First-principles data

TiCp2Cl2 adsorbed on hydroxylated α-Al2O3(0001), with 15.3 bridging OH per nm², coverage 0.73 per nm², intact
functional: HSE06-D3//r2SCAN+rVV10
remark: not checked against measurements
adsorption energy (negative if bound): -1.17 eV

bare RuAl(110), Cl atom (bonded to Al and 2 Ru of the surface; one of 2 alike) of reacted Cl2 (split into 2 × Cl (on Al and Ru)), coverage 1.00 per nm²
functional: PBEsol ΔSCF on r2SCAN+rVV10 geometries
remark: its lab check passed, but had no case like this; other products may be lower
core-level Cl 2p3/2 binding energy (from the Fermi level, calibrated to one measured line): 199.03 eV

cobalt monosilicide (CoSi) [P2_13, No. 198], freestanding 1.1 nm thick membrane with (100) surface orientation, made, 20 atomic layers, both faces Co/Si-terminated and cut 0.87 Å above the next Co/Si layer, with 5.2 O atoms/nm² adsorbed in an ordered layer on the top face, 300 K, current along the more conductive in-plane <100> axis, by projection on atomic spheres
functional: r2SCAN
remark: magnetic here, unlike the bulk, perhaps spuriously
share of the ballistic conductance (on the adsorbed O): 1.1 %
share of the ballistic conductance (layer 1 from the top, Co): 4.3 %
share of the ballistic conductance (layer 2 from the top, Si): 0.3 %
share of the ballistic conductance (layer 3 from the top, Si): 0.9 %
share of the ballistic conductance (layer 4 from the top, Co): 6.6 %
share of the ballistic conductance (layer 5 from the top, Co): 5.0 %

β-trisilicon tetranitride [P6_3/m, No. 176], Mg at an interstitial site, charge +2, no free-carrier scattering, 1e20 defects/cm³, 300 K, relaxation-time approximation
functional: r2SCAN + T-matrix and Boltzmann transport
remark: this method missed its lab check on dopants that give free carriers; the defect's scattering is probably a little low; this method makes the pure crystal's conductivity far too high; rough, as an atom is too loosely held to be harmonic
phonon frequency (below which 50% of the heat is carried): 4.5 THz
phonon mean free path (below which 50% of the heat is carried): 270 nm

amorphous In-Ga-Zn-O (In:Ga:Zn = 1:2:1), O atom (neighbours Ga at 1.88 Å (which has 4 O), Ga at 1.93 Å (4 O), In at 2.11 Å (6 O), In at 2.51 Å (6 O); 2.37 Å from the defect) at an O vacancy holding one H (charge -1; as H on metal; the missing O was bonded to 1 In and 2 Ga; nearest metals In at 1.6 Å, Ga at 1.7 Å, Ga at 2.0 Å, Zn at 3.4 Å and In at 3.8 Å)
functional: HSE06 on r2SCAN geometries
remark: such values missed their lab check; a learned potential made the glass; metals trap two of the electrons, and in HSE06 such forms are almost never as stable as charge +1
quadrupole coupling C_Q of ¹⁷O: 3.43 MHz
field-gradient asymmetry η: 0.30

CH3-functionalized a-SiO2 with 4.1 Si-CH3 sites per nm², O atom (in a molecule with no bond to the surface; bonded to C) of intact adsorbed CF3COOH, coverage 0.69 per nm²
functional: HSE06 ΔSCF on r2SCAN+rVV10 geometries
remark: not checked against measurements; one small patch, and a learned potential made the glass
core-level O 1s binding-energy shift (relative to O bonded to C in gaseous CF3COOH): -1.74 eV

the aqueous equilibrium [WO2(C3H2O4)(OH)(H2O)]⁻ ⇌ [WO2(C3H2O4)(OH)2]²⁻ + H⁺, ligand, in any protonation state: malonate
functional: ωB97M-V/C-PCM//B3LYP-D4 with no outer waters and a literature proton hydration energy
remark: the same calculation in ωB97M-V/SMD missed its lab check
pKa at 25 °C: 5.8

the gas-phase dissociative ionization e⁻ + HfCl3(NSi2H6) → HfCl3 + NSi2H6⁺ (rearranged) + 2 e⁻
functional: r2SCAN-D4//ωB97X-D3(BJ)
remark: not checked against measurements
thermochemical threshold energy at 0 K: 10.82 eV

hydrogenated a-C containing 36 atom % H (C96H54 supercell), one Ne atom, at one cell's bottleneck, in a ring of 26 C atoms, centred 1.43 Å from the nearest atom of the undisturbed glass, closest contact Ne to H 1.92 Å
functional: r2SCAN on r2SCAN+rVV10 geometries
remark: not checked against measurements; the glass is a bond-switching model
barrier to permeation (highest point of the easiest path through the glass, relative to the free gas): 1.07 eV
barrier to diffusion (highest point of the easiest path through the glass, relative to the lowest site): 1.12 eV

L1₁-ordered PtCu, r2SCAN structure
functional: r2SCAN+SOC + Boltzmann transport with a constant mean free path
remark: the same calculation in r2SCAN missed its lab check; the mean Hall coefficient's sign depends on the scattering that is assumed; so anisotropic that a polycrystal's value can lie far from the mean
ordinary weak-field Hall coefficient at 295 K (negative if electron-like) (field along a): -0.534 ×10⁻¹⁰ m³/C
ordinary weak-field Hall coefficient at 295 K (negative if electron-like) (field along c): 0.642 ×10⁻¹⁰ m³/C
ordinary weak-field Hall coefficient at 295 K (negative if electron-like) (averaged over directions): -0.142 ×10⁻¹⁰ m³/C

a-InGaZnO4 model prepared by cooling at 270 K/ps, O atom (bonded to 1 In and 2 Ga; 3.28 Å from the defect) at an O vacancy (charge 0; the missing O was bonded to 2 In, 1 Ga and 1 Zn; nearest metals Ga at 1.6 Å, In at 1.9 Å, Zn at 2.0 Å, In at 2.3 Å and In at 3.6 Å)
functional: r2SCAN
remark: such values missed their lab check; a learned potential made the glass
quadrupole coupling C_Q of ¹⁷O: 4.25 MHz
field-gradient asymmetry η: 0.74

gaseous WF2Cl2, name: dichlorodifluorotungsten
functional: binary-encounter-Bethe (BEB) theory on Hartree-Fock orbitals with an ωB97M-V threshold
remark: not checked against measurements; Hartree-Fock's electronic state may differ from DFT's
total electron-impact ionization cross section at 10 eV: 0.167 Å²
total electron-impact ionization cross section at 12 eV: 0.442 Å²
total electron-impact ionization cross section at 15 eV: 1.13 Å²
total electron-impact ionization cross section at 20 eV: 3.41 Å²
total electron-impact ionization cross section at 30 eV: 7.16 Å²
total electron-impact ionization cross section at 50 eV: 10.5 Å²

pristine Ir(111), Cl atom (bonded to Al) of intact adsorbed AlMeCl2, coverage 0.98 per nm²
functional: RPBE ΔSCF on r2SCAN+rVV10 geometries
remark: its lab check passed, but had no case like this
core-level Cl 2p3/2 binding energy (from the Fermi level, calibrated to one measured line): 198.35 eV

clean TiN(100) versus amorphous SiO2 with a surface OH density of 4.1 per nm², initial uptake of MoOF4 after the inhibitor butanethiol (100 Pa; a full layer wherever it stays), precursor at 10 Pa
functional: transition-state theory on optB88-vdW//r2SCAN+rVV10 (no better than guessing on published processes)
remark: r2SCAN+rVV10 missed its lab check on sticking probabilities; first steps on ideal surfaces, not a film's selectivity; one patch of a glass that a learned potential made; the slab has a lower form; this approach missed its lab check on selectivity; uptake on TiN(100) is rough
log10 of the uptake rate on TiN(100) over that on SiO2 (250 °C): -11.2
log10 of the uptake rate on TiN(100) over that on SiO2 (400 °C): -8.9

CCHCCHC(ads) on Co(0001)
functional: rev-vdW-DF2
net Bader charge on the adsorbate: -1.36 e
work function change on adsorption (one adsorbate per 0.85 nm²): -0.39 eV
highest harmonic wavenumber of the adsorbate: 2985 cm-1

Sn-doped BaTiO3 perovskite (1 Sn replacing Ti per 8 f.u.), stress-free, space group R3m, pseudocubic axes a ≤ b ≤ c
functional: PBEsol
remark: the same calculation in r2SCAN+rVV10 missed its lab check; the cell is polar, so this may be a frozen ferroelectric's response
soft-mode frequency along a: 147 cm-1
soft-mode frequency along b: 147 cm-1
soft-mode frequency along c: 147 cm-1
soft-mode share of the ionic permittivity along a: 0.11
soft-mode share of the ionic permittivity along b: 0.11
soft-mode share of the ionic permittivity along c: 0.11

bare TiN(100), reaction [C2H3O2]* + Hf(NMe2)4 → NMe2* + [C2H3O2]Hf(NMe2)3* (Hf(NMe2)4 = tetrakis(dimethylamido)hafnium) at a full inhibitor layer of acetic acid (bound by AcOH → C2H3O2* + ½ H2; 5.6 per nm²), less one molecule per cell,, 1.78 nm² cell, gas at 10 Pa
functional: transition-state theory on r2SCAN+rVV10
remark: not checked against measurements; its electronic state is in doubt; the product can fall back, so it assumes a further step that takes 1 s; with estimated vibrations
log10 of the net rate per site in s⁻¹, ignoring competing reactions (150 °C): -13.7
log10 of the net rate per site in s⁻¹, ignoring competing reactions (250 °C): -15.0
log10 of the net rate per site in s⁻¹, ignoring competing reactions (350 °C): -15.9

amorphous HfO2 with 15.1 HCl nm⁻² adsorbed on the clean surface, 1.20 nm² cell
functional: r2SCAN+rVV10
remark: a rebuilt layer, which a real surface needn't reach; one patch of a glass that a learned potential made
shift of the vacuum level from the unmodified surface (against the potential deep in the slab): 1.09 eV

interstitial O in amorphous In-Ga-O with an In/Ga atomic ratio of 1/1, at a site where it rests at charge 0 as a peroxide ion, with O bonded to Ga at 1.91 Å, In at 2.34 Å, and O bonded to In at 2.13 Å, In at 2.28 Å
functional: HSE06 (relaxed in HSE06)
remark: a learned potential made the glass; not checked against measurements, and a related check on crystals missed; one site in one model; includes a lasting rearrangement of the glass
transition level below conduction band (0/-1): 0.99 eV
transition level below conduction band (-1/-2): 1.48 eV
transition level above valence band (0/-2): 1.60 eV
transition level above valence band (0/-1): 1.84 eV
transition level above valence band (-1/-2): 1.36 eV

an O vacancy near the interface of amorphous HfO2 on amorphous Al2O3, 5.2 Å into the amorphous HfO2 from interface 2, at a site bonded to 4 Hf
functional: HSE06
remark: one site in one model
net spin moment (charge state +2): 0.00 μB
shortest distance across the vacancy, Hf-Hf (charge state +2): 3.67 Å

an adlayer of dmap on Ni-terminated δ-Ni2Si(100) (axes b < a < c), 1.57 nm² cell, dmap: 1-dimethylamino-2-propoxide
functional: RPBE//rev-vdW-DF2
remark: not checked against measurements
mean formation energy per adsorbate (0.6 per nm², against CH4(g), H2O(g), NH3(g) and H2(g)): 5.10 eV
mean formation energy per adsorbate (1.3 per nm², against CH4(g), H2O(g), NH3(g) and H2(g)): 5.23 eV
mean formation energy per adsorbate (1.9 per nm², against CH4(g), H2O(g), NH3(g) and H2(g)): 5.42 eV
mean formation energy per adsorbate (2.5 per nm², against CH4(g), H2O(g), NH3(g) and H2(g)): 5.83 eV
mean formation energy per adsorbate (3.2 per nm², against CH4(g), H2O(g), NH3(g) and H2(g)): 6.19 eV

gaseous Fe(CO)3, name: tricarbonyliron
functional: PBE0-D3(BJ)//ωB97X-D3(BJ)
adiabatic ionization energy: 7.05 eV

clean (110) surface of NiAl, O atom (bonded to C; O-C 1.15 Å; one of 2 alike) of intact adsorbed Co(CO)3(NO), coverage 1.08 per nm²
functional: RPBE ΔSCF on r2SCAN+rVV10 geometries
remark: its lab check passed, but had no case like this
core-level O 1s binding energy (from the Fermi level, calibrated to one measured line): 532.39 eV

otherwise clean Si(001)-2×1, with one C atom just under the site, reaction Cl* + H* → HCl(g) (recombinative desorption) at the two atoms of one dimer (Si-Cl and Si-H), 2.36 nm² cell
functional: r2SCAN+rVV10
remark: this method missed its lab check on barriers; no saddle was found
activation barrier: 3.12 eV